Computed values

| crystal | system | functional | remark | s-like net spin within the atom's PAW radius [electrons] | p-orbital spin population in the atom's PAW sphere [electrons] | nd↑ − nd↓ in the atom's PAW sphere [electrons] |
|---|---|---|---|---|---|---|
| a-InGaZnO4 (cooling rate 270 K/ps) | In atom (neighbours O at 2.14, 2.15, 2.25 and 2.43 Å; nearest metal Zn at 2.86 Å; 3.22 Å from the defect) with the most spin in its sphere at an O vacancy holding one H (charge 0; as H on metal; the missing O was bonded to 2 In and 2 Zn; nearest metals Zn at 1.7 Å, Zn at 1.8 Å, Ga at 2.7 Å, In at 2.7 Å and Ga at 3.3 Å) | HSE06 on r2SCAN geometries | a learned potential made the glass; it may ionize in a larger cell; this form is never the stable one in HSE06 | 0.252 | 0.051 | 0.005 |